Simulation summary

Formula; System; Theory; Remark; Result
S on O's site near the interface of amorphous HfO2 on monolayer MoS2; 0.9 Å into the amorphous HfO2 from interface 2, at a site bonded to 3 Hf; TASK; "one site in one model; one charge is only metastable; a nearby site is lower; a lower state of another sort isn't counted; includes a wider rearrangement of the stack; not converged with the cell's size; the same calculation in HSE06 missed its lab check"; transition level above valence band of monolayer MoS2 (+3/+2) -0.57 eV
O vacancy near the interface of an amorphous SiO₂ layer on a MoS₂ monolayer; layer: amorphous SiO₂, distance from interface 2: 6.5 Å, bonded atoms: 2 Si; r²SCAN+rVV10; "one site in one model; one charge is only metastable; a nearby site is lower; a lower state of another sort isn't counted; not converged with the cell's size; the same calculation in HSE06 missed its lab check"; transition level above valence band of monolayer MoS2 (+1/0) -2.32 eV
O_i near the a-Al₂O₃/1L-MoS₂ interface; 2.1 Å into the amorphous Al₂O₃ layer from interface #1, charge-+2 geometry bonded to 1 Al + 1 O, charge--2 geometry bonded to 2 Al + 1 H; r²SCAN+rVV10; "one site in one model; a metastable level in HSE06; the glass itself may hold the carrier; the defect moves or rebonds away from this site; the same calculation in HSE06 missed its lab check"; transition level above valence band of monolayer MoS2 (-1/-2) 0.37 eV